[r2SCAN+rVV10] α-quartz SiO2(0001) with 9.7 geminal silanols per nm², etch step (*O)2SiF2 + PF3(g) → (*O)SiF3 + *OPF2 (PF3 breaking the Si-O back bond), 1.44 nm² cell: zero-point contribution to the activation barrier measured from the adsorbed reactant = -0.01 eV, ZPE(TS) − ZPE(separated reactants) = 0.00 eV, ZPE correction to the reactant adsorption energy = 0.02 eV, ZPE(product) − ZPE(separated reactants) = 0.06 eV